Crystal & Space group & System & Method & Remark & Result \\
\hline
m-hafnium oxide & - & F substitutional on O (F_O), on the O site with 3 Hf neighbours at a mean 2.08 Å, net spin 0 μB at charge +1 and 1 μB at charge 0 & DFT-HSE06 & the host also self-traps holes; such values missed their lab check & PL FWHM (0 K, hole capture, initial charge 0) 0.54 eV \\
reaction Mo(CH2CHCH2)Cp(CO)* → Mo(CH2CHCH2)(Cp)* + CO* on Mo(321) & - & - & RPBE//rev-vdW-DF2 & the barrier may be too low, as DFT didn't follow the whole path & reaction barrier measured from the adsorbed reactant 0.67 eV \\
alpha-quartz silica & - & pair made of a Ge substitutional on Si and a Ge substitutional on Si (Ge_Si–Ge_Si), charge -1, spin 1/2, about C1 symmetry, nucleus: Si with 4 O at 1.58 to 1.63 Å, 3.2 Å from the atom with the most spin & PBEsol on HSE06 geometries & this charge is never the stable one & spin density integrated over the atom's Voronoi cell 0.005 electrons \\
InCl3 on Si(111) whose top Si atoms each carry one H & - & coverage 0.87 per nm², intact & r2SCAN+rVV10 & not checked against measurements; counts from the monomer, though the vapour can be largely dimers & adsorption energy, negative when adsorption is favourable -0.62 eV \\
BH3* + F* -> BH2* + HF* on Ru (0001) & - & - & harmonic transition-state theory on RPBE//rev-vdW-DF2 & - & log10 of the forward rate constant in site⁻¹ s⁻¹ at 200 °C and unit coverages 2.9; log10 of the forward rate constant in site⁻¹ s⁻¹ at 300 °C and unit coverages 4.7; log10 of the forward rate constant in site⁻¹ s⁻¹ at 400 °C and unit coverages 6.0; log₁₀(k_−1/s⁻¹), reverse step, per site with θ = 1 for each reacting adsorbate, T = 300 °C 9.3 \\
acetic acid adsorbed on β-Si3N4(0001) with 6.0 NH2 and 6.0 NH per nm² & - & coverage 0.67 per nm², intact & rev-vdW-DF2//r2SCAN+rVV10 & not checked against measurements & adsorption energy, negative when adsorption is favourable -0.69 eV \\
wurtzite InN & P63mc & Zn on In's site & DFT-r2SCAN & - & Bader charge of the Zn atom in charge state 0 1.14 e; Bader charge of the Zn atom in charge state -1 1.12 e \\
H-covered In0.5Ga0.5P(001)-2×2 & - & band of the scissor of PH2 bonded to P (one mode per cell) at the reacting site after the step PH3(g) + H* → PH2* + H2(g) (at a surface P atom; with one H on each dimer), 1.3 nm² cell & DFT-PBEsol & the product may have lower forms & harmonic wavenumber 1039 1/cm \\
amorphous InGaZnO4 (cooled at 270 K/ps) & - & Ga atom (bonded to 4 O; 3.44 Å from the defect) at interstitial H (charge +1; as a hydroxyl; nearest metals Zn at 2.6 Å, Zn at 2.6 Å, Zn at 2.7 Å, In at 2.9 Å and Ga at 3.1 Å) & DFT-r2SCAN & such values missed their lab check; a learned potential made the glass & gallium-71 quadrupolar coupling C_Q 30.1 MHz; η (EFG) 0.38 \\
atomic F adsorbed on Si-terminated MnP-type RhSi(011) (axes b < a < c) & - & - & optB88-vdW//rev-vdW-DF2 & the same calculation in rev-vdW-DF2 missed its lab check on binding energies & ΔG_ads (harmonic approximation, 200 °C, 10 Pa) -4.47 eV; ΔG_ads (harmonic approximation, 300 °C, 10 Pa) -4.26 eV; ΔG_ads (harmonic approximation, 400 °C, 10 Pa) -4.05 eV \\
gas-phase dissociation Ir(iPr-amd)(CO)2⁺ → Ir(CO)2 + iPr-amd⁺ (rearranged) & - & iPr-amd: N,N'-diisopropylacetamidinato & ωB97M-V//ωB97X-D3(BJ) & not checked against measurements & dissociation energy D_0 2.73 eV \\
the gas-phase dissociation HMe-amd → CH3NHC(CH3)NCH2 + H & - & parent molecule: N,N'-dimethylacetamidine & CCSD(T)//ωB97X-D3(BJ) & not checked against measurements & BDE at 0 K 3.72 eV \\
hexagonal tantalum disilicide & - & (11-20) top surface, current in that plane and perpendicular to [0001], single crystal with fully diffuse surfaces & r2SCAN + a Boltzmann size-effect model & not checked against measurements; its bulk resistivity comes from a calculation that missed its lab check & square-wire resistivity at 295 K and 5 nm linewidth 75.4 uOhm cm; square-wire resistivity at 295 K and 10 nm linewidth 55.6 uOhm cm; square-wire resistivity at 295 K and 20 nm linewidth 46.0 uOhm cm \\
a 4-atom Ti cluster on Cu(111) & - & lowest form found, unreacted with the surface & r2SCAN+rVV10 & this method missed its lab check & average adatom–adatom binding energy per atom of the cluster, isolated-adatom reference (positive = attractive) 0.47 eV; dissociation energy for loss of one atom as an isolated adatom 0.57 eV; energy per atom relative to the bulk metal 1.00 eV; average binding energy per atom of the supported cluster, free-atom reference (positive = bound) 3.87 eV; binding energy relative to separate adsorbed clusters of 2 and 2 atoms (positive if bound) 1.33 eV \\
beta-Ga2O3 & C2/m & C on O's site next to C on O's site, charge -1, spin 1/2, on the O site with 3 Ga at a mean 1.87 Å and the O site with 3 Ga at a mean 1.87 Å, about C2h symmetry, nucleus: Ga with 3 O at 1.85 to 1.87 Å and 1 C at 1.99 Å, 1.99 Å from the atom with the most spin, mean of 4 alike & r2SCAN on HSE06 geometries & the isotropic part lacks core polarization; in a test radical the isotropic part was over 25% off the all-electron value & gallium-69 contact hyperfine constant 533 MHz; ⁶⁹Ga anisotropic hyperfine parameter b (A∥ = a + 2b) 28.6 MHz \\